1. SrBeAsF (P4/nmm): DFT (r2SCAN) B_0 68 GPa
2. Sr3Ni2O5Cl2 (I4/mmm): DFT (r2SCAN) B_0 61 GPa
3. NaSiH3 (Pnma): DFT (r2SCAN) B_0 17 GPa
4. Bi9O8Cl11 (P-1), spin-restricted: r2SCAN+rVV10 B_0 35 GPa